Computed values

InGaZnO₄ in a low-density amorphous state at 5.24 g/cm³, O atom (bonded to 1 In, 1 Ga and 1 Zn; 2.90 Å from the defect) at an O vacancy holding one H (charge -1; as H on metal; the missing O was bonded to 2 In, 1 Ga and 1 Zn; nearest metals Zn at 1.8 Å, Ga at 1.9 Å, In at 2.0 Å, In at 2.6 Å and In at 3.8 Å)
functional: HSE06 on r²SCAN geometries
remark: such values missed their lab check; a learned potential made the glass; it may ionize in a larger cell; metals trap two of the electrons, and in HSE06 such forms are almost never as stable as charge +1
C_Q(¹⁷O): 5.39 MHz